Computed values

MgV2S4 in Fd-3m, spins up-up-down-down
functional: DFT-PBEsol
maximum local spin moment: 1.640 Bohr magnetons
E − E(FM start): 15.30 meV per V atom
DOS within ~0.4 eV of E<sub>F</sub>: 0.805 states/eV per atom

NiSbO4 in I41md, on the lattice of NiPO4
functional: DFT-HSE06
maximum local spin moment: 0.925 Bohr magnetons

RaMnSO<sub>6</sub> in P312, pressurized to 6 GPa
functional: DFT-HSE06
maximum local spin moment: 2.900 Bohr magnetons

CsNiRhCl<sub>6</sub> in P-31m, under +4.5% shear between [11-20] and [1-100]
functional: DFT-r2SCAN
maximum local spin moment: 1.422 Bohr magnetons